PBE run on Hf2Sn2TeS3Se4, sheet, -2% biaxial strain in its plane finished: mean distance to the nearest neighbour = 2.599 Å, height between the outermost atoms = 3.477 Å, shortest distance from Hf to its first shell of neighbours = 2.461 Å, longest distance from Hf to its first shell of neighbours = 2.985 Å
PBEsol run on CrNiTe2 (space group P-3m1), under uniaxial strain of +3% in the [11-20] direction, other dimensions fixed finished: mean distance to the nearest neighbour = 2.675 Å, shortest distance from Cr to its first shell of neighbours = 2.709 Å, longest distance from Cr to its first shell of neighbours = 2.808 Å
PBEsol run on VReS2Se2, two-dimensional crystal, with the lattice vectors of MoReS2Se2 finished: mean distance to the nearest neighbour = 2.383 Å, height between the outermost atoms = 3.146 Å, mean distance from the V site to its 6 nearest neighbours = 2.398 Å
PBE+D3(BJ) run on MoZrS4 (space group P-6m2), with the lattice vectors of MoReS4 finished: mean distance to the nearest neighbour = 2.437 Å, mean distance from the Zr site to its 6 nearest neighbours = 2.481 Å
PBEsol run on MgSnO2 (space group P3m1), with the lattice vectors of MgZnO2 finished: mean distance to the nearest neighbour = 1.951 Å, mean distance from the Sn site to its 4 nearest neighbours = 2.119 Å
PBE+D3(BJ) run on zinc blende mercury(II) oxide finished: mean distance to the nearest neighbour = 2.281 Å, lattice constant a = 5.268 Å, shortest distance from Hg to another atom = 2.281 Å
r2SCAN run on zinc blende cadmium selenide, with the lattice vectors of HgSe finished: mean distance to the nearest neighbour = 2.682 Å, mean distance from the Cd site to its 4 nearest neighbours = 2.682 Å
PBE run on Mg3Cu3P4 (space group P-43m), with the lattice vectors of Mg3Cu3As4 finished: mean distance to the nearest neighbour = 2.525 Å, mean distance from the P site to its 6 nearest neighbours = 2.566 Å
PBEsol run on ZrW3Si4 (space group Pmm2), +4.5% [001]/[010] shear strain finished: mean distance to the nearest neighbour = 2.518 Å, shortest distance from W to its first shell of neighbours = 2.450 Å, longest distance from W to its first shell of neighbours = 2.761 Å
PBEsol run on elpasolite CLLC, +0.75% [001]/[110] shear strain finished: mean distance to the nearest neighbour = 2.808 Å, shortest distance from La to its first shell of neighbours = 2.741 Å, longest distance from La to its first shell of neighbours = 2.741 Å
PBEsol run on ordered Al0.5InGa0.5AsBi (space group Pmm2), with the lattice vectors of AlIn2GaAs2Sb2 finished: mean distance to the nearest neighbour = 2.569 Å, mean distance from the Bi site to its 4 nearest neighbours = 2.738 Å
PBE run on HfSn3O8 (space group Pmmm), +2.25% [100]/[001] shear strain finished: mean distance to the nearest neighbour = 2.085 Å, shortest distance from Hf to its first shell of neighbours = 2.087 Å, longest distance from Hf to its first shell of neighbours = 2.098 Å
PBEsol run on InFe3O6 (space group R3), +2% biaxial strain in the (0001) plane, other dimensions held finished: mean distance to the nearest neighbour = 1.975 Å, shortest distance from O to its first shell of neighbours = 1.953 Å, longest distance from O to its first shell of neighbours = 2.283 Å
PBE run on SnSi2CGe2 (space group Cm), +3.38% [001]/[010] shear strain finished: mean distance to the nearest neighbour = 2.144 Å, shortest distance from Sn to its first shell of neighbours = 2.259 Å, longest distance from Sn to its first shell of neighbours = 2.259 Å
PBE+D3(BJ) run on WSSe (space group P-6m2) finished: mean distance to the nearest neighbour = 2.473 Å, lattice constant a = 3.214 Å, lattice constant c = 12.46 Å, mean distance from the W site to its 6 nearest neighbours = 2.473 Å
PBE run on LaAgAl3 (space group I4mm), with the lattice vectors of LaCuAl3 finished: mean distance to the nearest neighbour = 2.647 Å, mean distance from the Ag site to its 5 nearest neighbours = 2.527 Å
PBE run on zinc blende Sn0.5Ge0.5, under biaxial strain of -1.5% in the (110) plane, other dimensions fixed finished: mean distance to the nearest neighbour = 2.663 Å, shortest distance from Ge to its first shell of neighbours = 2.663 Å, longest distance from Ge to its first shell of neighbours = 2.671 Å
PBE run on Ce2ZrO6 (space group P-3m1), under biaxial strain of +1.6% in the (0001) plane, other dimensions fixed finished: mean distance to the nearest neighbour = 2.280 Å, shortest distance from O to its first shell of neighbours = 2.155 Å, longest distance from O to its first shell of neighbours = 2.761 Å
PBEsol run on Fe2PCl, sheet finished: mean distance to the nearest neighbour = 2.293 Å, height between the outermost atoms = 3.149 Å, lattice constant a = 3.413 Å, mean distance from the P site to its 4 nearest neighbours = 2.264 Å
PBE+D3(BJ) run on TaMoS4 (space group P-6m2), under biaxial strain of +3.6% in the (0001) plane, other dimensions fixed finished: mean distance to the nearest neighbour = 2.462 Å, shortest distance from Ta to its first shell of neighbours = 2.478 Å, longest distance from Ta to its first shell of neighbours = 2.478 Å
PBEsol run on CoNiSi4 (space group R-3m), +1% biaxial strain in the (10-10) plane, other dimensions held finished: mean distance to the nearest neighbour = 2.304 Å, shortest distance from Co to its first shell of neighbours = 2.294 Å, longest distance from Co to its first shell of neighbours = 2.314 Å
PBEsol run on anatase HfO2 (space group I41/amd), +3.6% shear strain between [110] and [001] finished: mean distance to the nearest neighbour = 2.047 Å, shortest distance from O to its first shell of neighbours = 2.047 Å, longest distance from O to its first shell of neighbours = 2.117 Å
LDA run on Au3Cu3Bi2 (space group Amm2), with the lattice vectors of Au3Cu3Sn2 finished: mean distance to the nearest neighbour = 2.603 Å, mean distance from the Bi site to its 12 nearest neighbours = 2.906 Å
PBEsol run on Ta2NbN3 (space group P-6), under biaxial strain of +1% in the (0001) plane, other dimensions fixed finished: mean distance to the nearest neighbour = 2.088 Å, shortest distance from Ta to its first shell of neighbours = 2.046 Å, longest distance from Ta to its first shell of neighbours = 2.162 Å
LDA run on Pb2AlNbO6 (space group Pmm2), with the lattice vectors of Pb2ScNbO6 finished: mean distance to the nearest neighbour = 2.015 Å, mean distance from the Al site to its 6 nearest neighbours = 2.030 Å
PBEsol run on NiAs-type nickel(II) telluride, under biaxial strain of -1.5% in the (0001) plane, other dimensions fixed finished: mean distance to the nearest neighbour = 2.597 Å, shortest distance from Te to its first shell of neighbours = 2.604 Å, longest distance from Te to its first shell of neighbours = 2.604 Å
PBE run on TaPbS2 (space group P63/mmc), -2.4% biaxial strain in the (0001) plane, other dimensions held finished: mean distance to the nearest neighbour = 2.582 Å, shortest distance from S to its first shell of neighbours = 2.467 Å, longest distance from S to its first shell of neighbours = 2.467 Å
r2SCAN run on TiNbC2 (space group R-3m), +1.8% [1-100]/[11-20] shear strain finished: mean distance to the nearest neighbour = 2.185 Å, shortest distance from C to its first shell of neighbours = 2.177 Å, longest distance from C to its first shell of neighbours = 2.230 Å
PBEsol run on CoPdSn4 (space group P4/mmm), on the lattice of CoNiSn4 finished: mean distance to the nearest neighbour = 2.636 Å, mean distance from the Pd site to its 8 nearest neighbours = 2.701 Å
LDA run on magnesium sulphide (MgS) (space group P63mc), under biaxial strain of +2.4% in the (0001) plane, other dimensions fixed finished: mean distance to the nearest neighbour = 2.457 Å, shortest distance from Mg to its first shell of neighbours = 2.452 Å, longest distance from Mg to its first shell of neighbours = 2.470 Å
PBE run on L12 CuPt3, +1.2% [110]/[001] shear strain finished: mean distance to the nearest neighbour = 2.742 Å, shortest distance from Pt to its first shell of neighbours = 2.742 Å, longest distance from Pt to its first shell of neighbours = 2.765 Å
PBEsol run on TaNbMo3 (space group Cm), under uniaxial strain of +2% in the [010] direction, other dimensions fixed finished: mean distance to the nearest neighbour = 2.752 Å, shortest distance from Ta to its first shell of neighbours = 2.769 Å, longest distance from Ta to its first shell of neighbours = 3.240 Å